First-principles data

formula & space group & case & functional & nearest-neighbor distance averaged over all atoms [Å] & min. Zr–1NN distance [Å] & distance from zirconium to the furthest atom in its first coordination sphere [Å] \\
\hline
HfZr5N6 & C2/m & +2% (100) biaxial strain, out-of-plane dimension fixed & DFT (PBEsol) & 2.278 & 2.285 & 2.345 \\